Calculated properties

Q: What does rev-vdW-DF2 give for D1a Ni4W?
A: The density of states within about 0.2 eV of the Fermi energy is 0.921 states/eV per atom.

Task: estimate the PBEsol+U+SOC result for La2Ru3Pt (R-3m, No. 166).
Answer: density of states within about 0.2 eV of the Fermi energy 0.758 states/eV per atom

Q: What does r²SCAN give for ZnSbSe (Pmn21, No. 31)?
A: The density of states within about 0.2 eV of the Fermi energy is 0.303 states/eV per atom, the direction-averaged ω_p is 4.162 eV and the (ρλ)_avg over directions is 21.86 10⁻¹⁶ Ω m².

Q: What does LDA give for NbRu2Ge (Fm-3m)?
A: The density of states within about 0.2 eV of the Fermi energy is 1.459 states/eV per atom and the avg. Fermi velocity v_F is 1.898 10⁵ m/s.

Task: estimate the rMS-RPBEl result for Heusler NbRu2Al (+0.8% uniaxial strain parallel to [001]).
Answer: density of states within about 0.2 eV of the Fermi energy 0.053 states/eV per atom, elastic strain energy 0.935 meV atom⁻¹ and stress along the uniaxial loading direction (positive for tension) 2.777 GPa

Q: What does TM give for HfVS2Se2 (C2/m, No. 12)?
A: The density of states within about 0.2 eV of the Fermi energy is 0.388 states/eV per atom, the spin polarisation near the Fermi level is 80.38 % and the maximum atom-resolved spin moment is 1.202 μB.

Q: What does HSEsol give for Nb4Mo (I4/m, No. 87) (+1% (001) biaxial strain, out-of-plane dimension fixed)?
A: The density of states within about 0.2 eV of the Fermi energy is 0.926 states/eV per atom.

Task: estimate the r²SCAN result for TaNbCrRu (P4mm, No. 99).
Answer: density of states within about 0.2 eV of the Fermi energy 0.342 states/eV per atom and avg. Fermi velocity v_F 4.206 10⁵ m/s